Simulation summary

DFT-HSE06 run on Fe replacing In, plus added H, near the interface of an amorphous HfO₂ layer on amorphous In₂O₃, 3.0 Å into the amorphous In2O3 from interface 1 (remark: one site in one model; a metastable level; the glass itself may hold the carrier; includes a wider rearrangement of the stack; involves a charge at which the stack's own anions bond to each other; not checked against measurements) finished: (+3/+2) charge transition level above the VBM of amorphous In₂O₃ = 1.62 eV